## Si$_{2}$N$_{2}$O [Cmc2$_{1}$], aluminum–aluminum complex ($\mathrm{Al_{Si}}$–$\mathrm{Al_{Si}}$), charge 0, spin 1, about C1 symmetry, nucleus: N with 1 Si at 1.73 Å and 2 Al at 1.86 to 1.87 Å, with the most spin
r²SCAN on HSE06 geometries results
remark: in a test radical the isotropic part was over 25% off the all-electron value
a$_{iso}$(¹⁴N): 22.2 MHz
¹⁴N dipolar HFCC A$_{dip}$ (A∥ = A$_{iso}$ + 2A_dip): 18.0 MHz

## amorphous indium gallium zinc oxide with an atomic ratio of In:Ga:Zn = 4:1:1, O atom (bonded to 4 In; 2.89 Å from the defect) at interstitial H (charge -1; as a hydroxyl; nearest metals Ga at 2.4 Å, In at 2.7 Å, In at 2.7 Å, In at 2.9 Å and In at 3.1 Å)
HSE06 on r²SCAN geometries results
remark: such values missed their lab check; a learned potential made the glass; metals trap two of the electrons, and in HSE06 such forms are almost never as stable as charge +1; includes a lasting rearrangement of the glass
¹⁷O quadrupolar coupling constant C_Q: -2.71 MHz

## ferroelectric orthorhombic HfO$_{2}$, nitrogen–nitrogen complex ($\mathrm{N_{O}}$–$\mathrm{N_{O}}$), charge +3, spin 1/2, on the O site with 3 Hf at a mean 2.10 Å and the O site with 4 Hf at a mean 2.18 Å, about C1 symmetry, nucleus: Hf with 5 O at 1.96 to 2.16 Å and 2 N at 2.24 to 2.40 Å, 2.4 Å from the atom with the most spin
DD-PBE0 on HSE06 geometries results
remark: the electron may be partly the host's own; the isotropic part lacks core polarization
A$_{iso}$(¹⁷⁷Hf): -17.7 MHz
axial part (A∥ − A$_{iso}$)/2 of the ¹⁷⁷Hf hyperfine tensor: 7.07 MHz

## sapphire (Al$_{2}$O$_{3}$), yttrium–germanium complex ($\mathrm{Y_{Al}}$–$\mathrm{Ge_{Al}}$), charge 0, spin 1/2, about C3 symmetry, nucleus: Al with 6 O at 1.84 to 1.99 Å, 3.49 Å from the atom with the most spin, mean of 3 alike
PBEsol on HSE06 geometries results
remark: this charge is never the stable one
²⁷Al quadrupolar coupling constant: -3.19 MHz
atomic spin population (Voronoi partitioning): 0.003 electrons

## 4H-SiC(000$\bar{1}$) surface with every top-layer C capped by one H, after 1.0 H per nm² are exchanged for Br, 0.98 nm² supercell
r²SCAN+rVV10 results
remark: on the hexagonally stacked one of this polytype's two terraces
N$_{broken}$ (back bonds, per cell): 0

## a-InGaO (In:Ga = 3:1), O atom (of a hydroxyl; neighbours In at 2.25 Å (which has 6 O), In at 2.25 Å (6 O), In at 2.63 Å (6 O); H at 0.972 Å; 0.97 Å from the defect) at interstitial H (charge +1; as a hydroxyl; nearest metals Ga at 2.5 Å, In at 2.5 Å, In at 2.6 Å, In at 2.6 Å and In at 3.1 Å)
LAK ΔSCF on r²SCAN geometries results
remark: a learned potential made the glass; without the cell's charged background, about 0.2 eV higher per unit of positive charge
ΔBE(O 1s) relative to the O mean in the defect-free film: 1.72 eV

## a free-standing (101) film of 6 cation layers cut from tetragonal (P42/nmc) Hf0.5Zr0.5O2, indexed on a 3.6 × 3.6 × 5.2 Å cell, Hf and Zr in alternate planes, bare, doped with 1 La for Hf and 1 F for O per 45 Å² cell, dopants in the outermost cation layer
PBEsol on r²SCAN+rVV10 geometries results
remark: the same calculation in r2SCAN+rVV10 missed its lab check; the doped film is only metastable; the doped film is only metastable with the dopants in the middle
E$_{seg}$ vs. slab center (negative favors segregation): -2.003 eV per La

## wurtzite GaN [P6$_{3}$mc], lead replacing gallium ($\mathrm{Pb_{Ga}}$), charge -1, atom: Ga with 4 N at 1.89 to 1.97 Å, 3.3 Å from the defect
r²SCAN ΔSCF results
remark: such values missed their lab check, which had only other elements
binding-energy shift of the Ga 2p photoemission peak from its position in the defect-free material: -0.50 eV
initial-state term of ΔE$_{B}$(Ga 2p) (defective minus perfect crystal): -0.45 eV
screening contribution to the Ga 2p binding-energy shift with respect to the pristine crystal: -0.05 eV

## amorphous In-Ga-Zn oxide (In:Ga:Zn = 1:4:1), O atom (bonded to 1 In and 2 Ga at 1.87 to 2.13 Å), defect-free, quenched sample 5
r²SCAN with semicore states results
remark: such values missed their lab check; a learned potential made the glass
¹⁷O quadrupolar coupling constant C_Q: 5.84 MHz

## zircon-type HfSiO$_{4}$, nickel replacing hafnium ($\mathrm{Ni_{Hf}}$), most favourable atomic arrangement for each defect charge
DFT-r2SCAN results
remark: the supercell may bias an open shell's anisotropy; not checked against measurements
slope of the defect formation energy versus biaxial strain in the (001) plane (tensile positive) for charge state 0: 81 meV/%
dE_f/dε for uniaxial stress ∥ [100] (ε > 0 in tension, q = 0, min. over orientations): 3 meV/%
rate of change of the formation energy with uniaxial-stress tensile strain along [100], q = 0, highest value over orientations: 74 meV/%

## HfB$_{2}$ [P6/mmm], dissolved Mo, Δμ$_{i}$ ≤ 0 and vacancy E$_{f}$ ≥ 0 as the only bounds on the rich limits, no limits from other compounds
PBEsol on r²SCAN geometries results
remark: not checked against measurements; may not be converged with the cell's size; this route is in doubt
equilibrium activation energy for diffusion by the interstitial mechanism, relative to its most stable site (Hf-rich limit): 12.61 eV
equilibrium activation energy for diffusion by the interstitial mechanism, relative to its most stable site (B-rich limit): 15.84 eV

## an extra Rh atom in amorphous Ga2O3, Fermi level at mid-gap
HSE06 on r²SCAN geometries results
remark: not checked against measurements; a learned potential made the glass
most stable charge state: 2 e